DFT results

Ru (0001), bare, reaction Hf(NMe2)4 → Hf(NMe2)3* + NMe2* (Hf(NMe2)4 = tetrakis(dimethylamido)hafnium) at a full inhibitor layer of benzenethiol (bound by PhSH → C6H5* + S* + ½ H2; 1.9 per nm²), 1.57 nm² cell; optB88-vdW//r2SCAN+rVV10 (remark: not checked against measurements; the inhibitors move aside, over an unknown barrier); energy change of reaction from isolated reactants to adsorbed products -0.27 eV
bare W(110), reaction [C5H7O2]* + MoOF4 → F* + [C5H7O2]MoOF3* at a full inhibitor layer of acetylacetone (enol) (bound by Hacac → C5H7O2* + ½ H2; 2.7 per nm²), 1.48 nm² cell; r2SCAN+rVV10 (remark: not checked against measurements); energy change of reaction from isolated reactants to adsorbed products -0.57 eV
oxygen-assisted abstraction N2H4* + O* → NH2NH* + OH* on Mo(110) precovered with 6.2 O per nm², 1.12 nm² cell; r2SCAN+rVV10//rev-vdW-DF2 (remark: not checked against measurements); ΔE of reaction with adsorbates at infinite separation -0.58 eV
reaction Rh(C2H4)2(Cp)* + O* → Rh(cyclo[CCHCHCHCH])(C2H4)2* + OH* on Rh(211); optB88-vdW//rev-vdW-DF2 (remark: this method puts whole depositions too far uphill); ΔE of reaction with adsorbates at infinite separation -1.40 eV
a-Si3N4 slab terminated by NH2 (4.3 nm⁻²) and NH (4.3 nm⁻²), reaction [C2H3O2]* + Ru(tmm)(CO)3 → [C2H3O2]Ru(tmm)(CO)2* + CO (Ru(tmm)(CO)3 = tricarbonyl(trimethylenemethane)ruthenium) at a full inhibitor layer of acetic acid (bound by AcOH + NH2* → C2H3O2* + NH3; 4.3 per nm²), less one molecule per cell,, 1.16 nm² cell; optB88-vdW//r2SCAN+rVV10 (remark: not checked against measurements; its edge-sharing tetrahedra may be unusually reactive; one patch of a glass that a learned potential made; the slab has a lower form); energy change of reaction from isolated reactants to adsorbed products 0.39 eV; overall energy change of reaction from isolated reactants to isolated products 0.76 eV
Ir(111) surface reaction step IrCl(CO)3(s) + Zn(C2H5)(s) → Zn(C2H5)Cl(s) + Ir(CO)3(s), with (s) denoting an adsorbed surface species; RPBE//rev-vdW-DF2 (remark: this method puts whole depositions too far uphill; a bond is so stretched that an adsorbate may be little more than its pieces); ΔE of reaction with adsorbates at infinite separation -0.21 eV
reaction H2O* + O* → 2 OH* on Ru/Si-terminated CsCl-type RuSi(110); optB88-vdW//rev-vdW-DF2 (remark: not checked against measurements); ΔE of reaction with adsorbates at infinite separation -0.41 eV
conversion of adsorbed CH3NCHO and adsorbed oxygen into adsorbed CH3NCO and adsorbed OH on Cu(111); r2SCAN+rVV10//rev-vdW-DF2 (remark: not checked against measurements); ΔE of reaction with adsorbates at infinite separation 0.30 eV
a-SiO2 with a surface OH coverage of 4.1 per nm², reaction OH* + imidazole → N2C3H3* + H2O, 1.45 nm² cell; HSE06-D3(BJ)//r2SCAN+rVV10 (remark: not checked against measurements; one patch of a glass that a learned potential made; the reference surface relaxed to a lower form; the slab has a lower form); energy change of reaction from isolated reactants to adsorbed products 0.52 eV; overall energy change of reaction from isolated reactants to isolated products 0.74 eV; reaction energy from the separated reactants to the separated products, with the surface annealed 0.52 eV; desorption energy of the gaseous by-product 0.22 eV
elementary step SiF2I* → SiF2* + I* on the Si-terminated (011) surface of PtSi (axes b < a < c); r2SCAN+rVV10//rev-vdW-DF2 (remark: not checked against measurements); ΔE of reaction with adsorbates at infinite separation -0.44 eV
clean InN(10-10), reaction Mg(C5H5)2(g) → MgC5H5* + C5H5* (dissociative adsorption; MgC5H5 goes to the N atom and C5H5 to the In atom) at two bonded surface atoms (bare In and bare N), 1.61 nm² cell; RPBE//r2SCAN+rVV10 (remark: not checked against measurements); E_rxn (product vs. separated reactants) -0.80 eV
reaction Al(C2H5)2(Cp)* → Al(C2H5)2* + (Cp)* on Al-terminated RuAl(100); rev-vdW-DF2 (remark: this method puts whole depositions too far uphill); ΔE of reaction with adsorbates at infinite separation 0.17 eV
the reaction CH3NH2* → CH3* + NH2* on Al/Rh-terminated RhAl(110); r2SCAN+rVV10//rev-vdW-DF2 (remark: not checked against measurements); ΔE of reaction with adsorbates at infinite separation -0.13 eV
CH3NCH* → CH3N* + CH* on Si-terminated Mo3Si(110); r2SCAN+rVV10//rev-vdW-DF2 (remark: not checked against measurements); ΔE of reaction with adsorbates at infinite separation -0.17 eV
dimerized (100) face of Si0.5Ge0.5 (2×1 reconstruction, every dimer atom singly H-terminated), reaction SiH4 → SiH3* + H* (opening one of the surface's Si-Ge bonds), 1.22 nm² cell; r2SCAN+rVV10 (remark: not checked against measurements; one random arrangement of the alloy); energy change of reaction from isolated reactants to adsorbed products -0.24 eV
a-Al2O3 with a surface OH coverage of 7.2 per nm², reaction [C2H3O2]* + Mo(C6H6)2 → [C2H3O2]Mo(C6H6)* + C6H6 at a full inhibitor layer of acetic acid (bound by AcOH + OH* → C2H3O2* + H2O; 5.4 per nm²), 1.11 nm² cell; optB88-vdW//r2SCAN+rVV10 (remark: not checked against measurements; a structure isn't fully relaxed; one patch of a glass that a learned potential made; the reference layer relaxed to a lower form; the slab has a lower form); overall energy change of reaction from isolated reactants to isolated products 1.04 eV
a-HfO2 with a surface OH coverage of 6.7 per nm², reaction Hf(NMe2)4 → HfC8H24N4(H)* (in which the surface's O-H bond parts, with what it took from the surface in brackets; Hf(NMe2)4 = tetrakis(dimethylamido)hafnium) at a full inhibitor layer of hexamethyldisilazane (bound by SiMe3(NHSiMe3) + H* → SiC3H9* + SiC3H11N; 2.5 per nm²), less one molecule per cell,, 1.19 nm² cell; rev-vdW-DF2//r2SCAN+rVV10 (remark: not checked against measurements; a product has no bond to the surface, and might desorb; one patch of a glass that a learned potential made); energy change of reaction from isolated reactants to adsorbed products -0.83 eV
the reaction SiCl2I2* → SiCl2I* + I* on Si-terminated TiSi(210) (axes b < c < a); RPBE//rev-vdW-DF2 (remark: not checked against measurements; an adsorbate has partly split); ΔE of reaction with adsorbates at infinite separation -0.80 eV
reaction NiCp(NO)* → Ni(cyclo[CCHCHCHCH])(NO)* + H* on Al/Ni-terminated NiAl(110); r2SCAN+rVV10//rev-vdW-DF2 (remark: this method puts whole depositions too far uphill); ΔE of reaction with adsorbates at infinite separation 0.65 eV
the reaction SiHN(C(CH3)(NCH3))(CH3)* → SiN(C(CH3)(NCH3))(CH3)* + H* on Si-terminated CoSi2(111); r2SCAN+rVV10//rev-vdW-DF2 (remark: not checked against measurements); ΔE of reaction with adsorbates at infinite separation -0.60 eV
F-terminated Si(100)-(2×1), one F per dimer atom, etch step (*Si)2GeF2 + F2(g) → (*Si)GeF3 + *SiF (F2 breaking the Ge-Si back bond; once the site has reacted with 1 F2; Ge in place of the reacting Si atom), 1.18 nm² cell; ωB97M-V//r2SCAN+rVV10 (remark: not checked against measurements; a ligand bridges two atoms, which the equation doesn't show; other bonds change too); product energy with respect to the separated reactants -5.96 eV
amorphous InGaZnO4, reaction Zn-O + H2O → Zn-OH + H-O of one molecule with one Zn-O bond, at one 2.05 Å bond picked for a low transition state, with the attacked Zn bonded to 4 O, and the leaving O to 2 Ga and 2 Zn at angles of 99°, 113° and 126° to the bond; rev-vdW-DF2 on r2SCAN+rVV10 geometries (remark: the same calculation in r2SCAN+rVV10 missed its lab check on reaction energies; a learned potential made the glass; other bonds change too; the search is unsure in glasses with a metal); ΔEr with respect to the isolated gas molecule and the empty glass host (exothermic if < 0) -0.26 eV